With HSE06, we obtain for Ir3ZnGa2 (P4/mmm) a density of states within about 0.2 eV of the Fermi level of 0.152 states/eV per atom, a shear modulus (Hill average) of 110.2 GPa, a Young's modulus (Hill average) of 287.1 GPa, an elastic constant C11 of 388.2 GPa, an elastic constant C12 of 174.1 GPa and an elastic constant C13 of 170.5 GPa. Calculations on Hf2TaSe4Te2 (C2/m) with M11-L (remark: doubtful) yield a density of states within about 0.2 eV of the Fermi level of 0.424 states/eV per atom.